Compound	Case	Theory	Remark	Net spin on the atom (in its Voronoi cell) [electrons]
4H-SiC	silicon-site beryllium neighboring carbon-site sulfur, 4H polytype, charge +1, spin 1/2, on the hexagonal site of Si and the quasi-cubic site of C, about C1 symmetry, nucleus: Si with 4 C at 1.87 to 1.89 Å, 1.87 Å from the atom with the most spin, the lower in isotropic coupling's size of 2 such	r²SCAN on HSE06 geometries	-	0.000
monoclinic HfO$_2$	hafnium-site beryllium, charge -1, spin 1/2, about C1 symmetry, nucleus: Hf with 7 O at 2.02 to 2.34 Å, 2.11 Å from the atom with the most spin	PBEsol on HSE06 geometries	this charge is never the stable one	-0.010